Simulation summary

According to LAK on r²SCAN geometries, GaAs (F-43m) with B on 1.56% of the Ga sites (3.4×10²⁰ cm⁻³) (periodic array of neutral dopants, at the undoped r2SCAN lattice, no spin-orbit coupling) (remark: not checked against measurements) has an energy of the L valley above the CBM (undoped) of 0.271 eV and a doping-induced shift of the L valley relative to the conduction band edge of 0.039 eV. At the TASK on r²SCAN geometries level, Be-doped SiGe (F-43m, 7.3×10²⁰ cm⁻³, 3.12% of Ge sites substituted) (ordered alloy phase, periodic dopants in the neutral charge state, undoped r2SCAN lattice vectors, spin-orbit effects omitted) (remark: not checked against measurements) shows an energy of the L valley above the CBM (undoped) of 0.541 eV and a doping-induced shift of the L valley relative to the conduction band edge of 0.017 eV.